| crystal | space group | case | method | remark | computed band gap E_g [eV] | expt. |
|---|---|---|---|---|---|---|
| ordered RuSn0.25Si0.75 | R3 | - | GW (G₀W₀@PBEsol) | doubtful: the step to a band edge, which was taken from another method's bands, may not hold here | 0.1 | - |
| NbC | P-6m2 | - | optB88-vdW | - | 0.0 | NbC (NaCl type, Fm-3m): band gap = 0 eV (a metal, no gap) |
| Ga8P3NAs4 | R3m | - | HSEsol | - | 0.0 | - |
| In3Ga2AlN6 | P3m1 | uniaxial strain ε = +1% along [0001] | GGA-PBEsol | doubtful: the gap is so narrow that the bands may be crossed or inverted | 0.0 | - |